First-principles data

| crystal | theory | remark | shortest Ir_ads–Ir_surf distance [angstrom] | shortest C–Ir bond length between adsorbate and surface [angstrom] | shortest O–Ir bond length between adsorbate and surface [angstrom] | longest intra-adsorbate C-C bond length [angstrom] | r(Ir–O) within the adsorbate [angstrom] | r_max(C–O), adsorbate-internal bonds [angstrom] |
|---|---|---|---|---|---|---|---|---|
| Ir(CH3C(O)CC(CH3)O)(CO)2 on Ir(211) | rev-vdW-DF2 | some starts fell apart, so it may be short-lived | 2.68 | 1.97 | 2.12 | 1.51 | 2.20 | 1.28 |